Calculated properties

DFT-HSE06 run on SnGe4STe4 in R3m finished: calculated band gap = 0.67 eV